First-principles data

r²SCAN+rVV10 predicts that a (0 0 1)-oriented tetragonal Ti2TaBi surface (P4/nmm, tetragonal) has a surface energy σ of 0.3 J/m^2.

HSE06, with the vacuum from r²SCAN+rVV10 gives a (0001)-oriented rhombohedral Li2HfI6 surface (R-3, rhombohedral) a HSE06 ionisation potential (IP) of 6.59 eV and a hybrid-functional (HSE06) electron affinity at the most stable facet of 3.72 eV.

r²SCAN+rVV10 gives orthorhombic Ba2Ca2Sn3O10 (Cmce, orthorhombic) a magnetic moment per atom of 0.0 μB per atom.

PBEsol predicts that monoclinic ScTi3Sn7SbO16 (C2/m, monoclinic) has a modulus of rigidity of 22 GPa and a Young's modulus E of 59 GPa.